Calculated properties

- wurtzite GaN with 33.3% Er on the cation sublattice, stress-free, one Ga32Er16N48 SQS, homogeneous ferroelectric reversal along the path through the layered-hexagonal nonpolar reference: HSE06 on r2SCAN+rVV10 geometries (remark: not checked against measurements) ferroelectric switching barrier 257.3 meV per formula unit
- wurtzite GaN with Zn on 4.17% of the cation sites and Ta on 2.08% of the cation sites, stress-free, one quasi-random Ga45Zn2TaN48 cell, uniform polarization reversal through the layered hexagonal structure: LDA (remark: not checked against measurements) ferroelectric switching barrier 439.1 meV per formula unit, energy of the polarization-reversed state with respect to the starting state, for a fixed dopant arrangement 0.7 meV per formula unit, half the switched polarization along c 135.5 μC cm⁻²
- polar orthorhombic (Pca21) ZrO2 with Sc on 12.5% of the cation sites and compensating vacancies on 3.12% of the O sites, stress-free, one quasi-random Zr28Sc4O62 cell, uniform polarization reversal with oxygen crossing the cation planes, through Pbcm: PBEsol (remark: not checked against measurements; the polar phase is strongly distorted) ferroelectric switching barrier 164.5 meV per formula unit, energy of the polarization-reversed state with respect to the starting state, for a fixed dopant arrangement 12.8 meV per formula unit, half the switched polarization along c 74.5 μC cm⁻²
- wurtzite GaN with 50% Er on the cation sublattice, stress-free, single Ga24Er24N48 special quasirandom structure, lowest-barrier path found without constraints for polarization reversal in 48 formula units: r2SCAN+rVV10 (remark: not checked against measurements; the saddle is unconfirmed) ferroelectric switching barrier 48.6 meV per formula unit
- polar orthorhombic (space group No. 29) Hf0.5Zr0.5O2 with Si on 6.25% of cation sites and uncompensated V_O on 3.12% of the O sublattice, fully relaxed, one Hf15Zr15Si2O62 SQS, uniform switching through the tetragonal P4_2/nmc structure: HSE06 on r2SCAN+rVV10 geometries (remark: not checked against measurements; the polar phase is strongly distorted) ferroelectric switching barrier 54.5 meV per formula unit
- Sc-doped wurtzite GaN with Sc on 25% of cation sites, filling adjacent (0001) planes one after another, no applied stress, Ga36Sc12N48 supercell, polarity inversion in 48 f.u. via the lowest-energy unconstrained route found: HSE06 on r2SCAN+rVV10 geometries (remark: not checked against measurements) ferroelectric switching barrier 78.4 meV per formula unit
- polar orthorhombic (Pca21) ZrO2 with Ge on 3.12% of the cation sites and uncompensated vacancies on 1.56% of the O sites, stress-free, one quasi-random Zr31GeO63 cell, uniform polarization reversal through the tetragonal structure: r2SCAN+rVV10 (remark: not checked against measurements) ferroelectric switching barrier 33.6 meV per formula unit, energy of the polarization-reversed state with respect to the starting state, for a fixed dopant arrangement 26.2 meV per formula unit, half the switched polarization along c 47.3 μC cm⁻²
- polar orthorhombic (space group No. 29) HfO2 co-substituted with Gd (12.5% of cation sites) and Ge (6.25% of cation sites) plus compensating O-site vacancies (3.12% of O sites), stress-free, single Hf26Gd4Ge2O62 special quasirandom structure, lowest-barrier path found without constraints for polarization reversal in 32 formula units: PBEsol (remark: not checked against measurements) ferroelectric switching barrier 106.9 meV per formula unit
- wurtzite GaN with B on 12.5% of the cation sites, stress-free, one quasi-random Ga42B6N48 cell, lowest unconstrained path found for polarization reversal in 48 formula units: PBEsol (remark: not checked against measurements) ferroelectric switching barrier 104.9 meV per formula unit
- wurtzite Al0.67Sc0.33N with 8.33% Y on the cation sublattice, (0001) epitaxial film, -2% biaxial strain, alloy modeled by one Al28Sc16Y4N48 SQS, polarization reversal of 48 formula units along the lowest path found without constraints: r²SCAN (remark: not checked against measurements) ferroelectric switching barrier 69.5 meV per formula unit
- polar orthorhombic HfO2 (space group 29) with cation-site Ba at 3.12% and compensating O vacancies on 1.56% of the O sublattice, ε = -3% (biaxial), (001) film, Hf31BaO63 SQS supercell, uniform P reversal, oxygen moving across the cation planes via a Pbcm structure: r2SCAN+rVV10 (remark: not checked against measurements) ferroelectric switching barrier 118.5 meV per formula unit, energy of the polarization-reversed state with respect to the starting state, for a fixed dopant arrangement -0.1 meV per formula unit, half the switched polarization along c 62.5 μC cm⁻²
- polar orthorhombic (Pca21) Hf0.5Zr0.5O2 with Ti on 6.25% of the cation sites, ε = -3% (biaxial), (001) film, Hf15Zr15Ti2O64 SQS supercell, uniform P reversal, oxygen moving across the cation planes via a Pbcm structure: r2SCAN+rVV10 (remark: not checked against measurements) ferroelectric switching barrier 95.9 meV per formula unit, energy of the polarization-reversed state with respect to the starting state, for a fixed dopant arrangement 0.6 meV per formula unit, half the switched polarization along c 64.2 μC cm⁻²